{"compound": "AgAl7", "space_group": "P-1, #2", "method": "PBEsol", "K0 [GPa]": 87}